DFT results

When a rutile cell of 8 TiO<sub>2</sub> formula units with 2 Ti replaced with Al and 1 O atom removed (lowest arrangement found, (101) film strained 50% of the way to the lattice of SnO2, space group P1) is calculated with PBEsol (remark: not checked against measurements; the film keeps a shear from its dopants' order), the in-plane strain ε<sub>∥</sub> applied via the basal lattice parameter (> 0 for tension) is 2.43 % and the film in-plane strain set through cell parameter c (positive in tension) is 4.48 %.